Simulation summary

Calculations on tetragonal Au-Al compound Au₅Al [P4/mmm, no. 123] with PET-OMat-S (machine-learned potential) yield an elastic constant C11 of 116.9 GPa, an elastic constant C12 of 108.6 GPa, an elastic constant C13 of 126.7 GPa, an elastic constant C33 of 186.9 GPa and an elastic constant C44 of -25.80 GPa.